Calculated properties

1. chalcopyrite cadmium germanium arsenide, Cd-on-Ge antisite defect, Δμ at the growth limit of lowest defect ΔH$_{f}$: r2SCAN+rVV10 with HSE06 band edges (remark: further charges may be stable) formation energy ΔE$_{f}$ with the Fermi level at the center of the bandgap 1.31 eV
2. CuAl$_{3}$P$_{2}$Se$_{2}$ (space group P-4m2), Al-on-Cu antisite defect, Δμ at the growth limit of lowest defect ΔH$_{f}$: r2SCAN with HSE06 band edges (remark: further charges may be stable) formation energy ΔE$_{f}$ with the Fermi level at the center of the bandgap 1.24 eV
3. Hg$_{3}$CdS$_{4}$ (space group I-42m), Li dopant on a Hg site, defect at 4d (0, 0.5, 0.25), synthesis conditions under which it forms most readily: r2SCAN+rVV10 with HSE06 band edges formation energy ΔE$_{f}$ with the Fermi level at the center of the bandgap 0.42 eV
4. Al2Si2O7 (space group C2/c), N on O's site, site 8f at 0.22 0.27 0.37, in the growth that favours it most: r2SCAN with HSE06 band edges (remark: further charges may be stable) formation energy ΔE$_{f}$ with the Fermi level at the center of the bandgap 1.93 eV
5. stannite CZGS (space group I-42m), Al dopant on a Ge site, Δμ at the growth limit of lowest defect ΔH$_{f}$: r2SCAN with HSE06 band edges formation energy ΔE$_{f}$ with the Fermi level at the center of the bandgap 0.22 eV
6. SrHfSi3O9 (space group P-6c2, hexagonal), O monovacancy (V_O), 6k site at (0.42, 0.29, 0.25), growth conditions most favorable to the defect: r2SCAN with HSE06 band edges (remark: further charges may be stable) formation energy ΔE$_{f}$ with the Fermi level at the center of the bandgap 1.18 eV
7. BaNb$_{2}$O$_{4}$ (space group Pbcm), F dopant on an O site, defect at 4d (0.49, 0.85, 0.25), synthesis conditions under which it forms most readily: r2SCAN with HSE06 band edges formation energy ΔE$_{f}$ with the Fermi level at the center of the bandgap 1.24 eV
8. SrCa$_{3}$Ge$_{2}$ (space group Pmc2$_{1}$), La dopant on a Sr site, Δμ at the growth limit of lowest defect ΔH$_{f}$: r2SCAN with HSE06 band edges formation energy ΔE$_{f}$ with the Fermi level at the center of the bandgap -0.09 eV